First-principles data

compound; space group; system; theory; remark; result
ZrTiGe₂Si₂; C2; -; PBEsol; -; "vL (polycrystal) 6.647 km s⁻¹; speed of sound (shear waves, polycrystal) 4.031 km s⁻¹; θD from the mean sound velocity 528.2 K"
TiNbSi₂; Immm; -; PBEsol; -; "ρ 5.503 g/cm3; average nearest-neighbor distance 2.567 angstrom; a 3.537 angstrom; cell parameter along the b axis 4.477 angstrom; c-axis length 7.507 angstrom; ⟨d⟩ from the Nb site to its 12 NNs 2.785 angstrom"
BTeF; P3m1; -; rev-vdW-DF2; without LO-TO splitting; highest Γ-point phonon frequency 1131 cm-1
MgZn₇O₈; P3m1; under biaxial strain of -3% in the (0001) plane; MGGAC; -; calculated lowest direct bandgap 1.597 eV
MgBePH; P3m1; -; HSE12; -; mean atomic volume 12.0 Å³ per atom
TiMo₃Ga₂C₂; P3m1; -; HSE06; -; mean density of states in a window of roughly ±0.2 eV centred on EF 0.307 states/eV per atom
Ag₄AuSn; C2; -3.6% strain applied along the [001] axis; r2SCAN+SOC; doubtful; strain-induced change in total energy 5.187 meV per atom
AlLa; Pm-3m; -; PET-OMAD-S (machine-learned potential); -; mean atomic volume 26.0 Å³ per atom
NaKHgTe; F4̄3m; -; mBJ; -; directionally averaged hole effective mass (harmonic mean) 0.522 m0
WOI4; I4/m; -; vdW-DF2; -; calculated bandgap energy 0.00 eV
WC-type ZrSe; -; -; HSE06; -; lowest zone-center optical phonon frequency (negative if imaginary) 238.4 cm-1
Rb₂ZnF₄; I4/mmm; in the unit cell of Rb₂CdF₄; HSE06; "doubtful: two programs disagree under PBEsol; without LO-TO splitting"; highest Γ-point phonon frequency 406 cm-1